Calculated properties

PdPt2Ni3Si6 in P4mm by SevenNet-l3i5 (machine-learned potential) (remark: without LO-TO splitting) => highest optical phonon frequency at Γ 447 cm-1